Within PBE+D3(BJ), a sheet of InTaS2Se2 [Pm] (2 layers) (remark: doubtful: the gap is so narrow that the bands may be crossed or inverted) is found to have a calculated band gap of 0.08 eV.